crystal  case  functional  remark  result
OH-terminated α-cristobalite SiO₂(101) bearing 4.9 single Si–OH groups per square nanometer  C atom (in C8H17N2Ni; bonded to 2 N and C) of the adsorbed product of the step O-H* + Ni(iPr-amd)2 → O-Ni(iPr-amd)* + HiPr-amd (iPr-amd = N,N'-diisopropylacetamidinato), adsorbed at a surface density of 0.61 × 10¹⁴ per cm²  r2SCAN ΔSCF on r2SCAN+rVV10 geometries  not checked against measurements; the product may have lower forms  ΔBE_initial(C 1s) vs. C bonded to 4 H in CH₄(g) 3.73 eV
bare TiN(100)  C atom (in CH3; bonded to 3 H, and to Ti of the surface) of the adsorbed product of the step AlMe2(OiPr) → AlMe(OiPr)* + Me*, coverage 0.86 per nm²  r2SCAN ΔSCF on r2SCAN+rVV10 geometries  not checked against measurements; the program warned about the relaxation's electronic state; the product may have lower forms  initial-state part of the C 1s shift (relative to C bonded to 3 H and Al in gaseous AlMe2(OiPr), after adding the adsorbate-free surface's work function) -1.12 eV
0.5 ML O(3-fold hollow)/Mo(110)-(2×1)  C atom (bonded to 3 H and N; C-N 1.45 Å) of intact adsorbed HfCp(NMe2)3, adsorbed at a surface density of 0.89 × 10¹⁴ per cm²  r2SCAN ΔSCF on r2SCAN+rVV10 geometries  not checked against measurements; at best metastable, as a reacted form is lower  initial-state part of the C 1s shift (relative to C bonded to 3 H and N in gaseous HfCp(NMe2)3, after adding the adsorbate-free surface's work function) 0.95 eV
bare Ir(111)  C atom (bonded to 3 H and C) of intact adsorbed (1,5-cyclooctadiene)(ethylcyclopentadienyl)iridium, coverage 0.63 per nm²  r2SCAN ΔSCF on r2SCAN+rVV10 geometries  not checked against measurements; partly dissociated, with a bond stretched by over 18%  initial-state part of the C 1s shift (relative to C bonded to 3 H and C in gaseous Ir(EtCp)(cod), after adding the adsorbate-free surface's work function) 1.26 eV